According to rVV10, B2 neptunium monotelluride has a magnetic moment per atom of 2.47 μ_B/atom.